Computed values

Calculations on Al_Zn + H near the interface of amorphous HfO2 on amorphous InGaZn4O7 (d_int = 2.3 Å (in a-InGaZn4O7, from interface #1)) with HSE06 (remark: one site in one model; shallow levels aren't counted) yield a charge state stable throughout the band gap of amorphous InGaZn4O7 of 2 e.
Calculations on O vacancy decorated with 2 F atoms near the amorphous Al2O3/amorphous InGaZn4O7 interface (d_int = 6.4 Å (in a-InGaZn4O7, from interface #1)) with HSE06 (remark: one site in one model; shallow levels aren't counted) yield a charge state stable throughout the band gap of amorphous InGaZn4O7 of 0.00 e.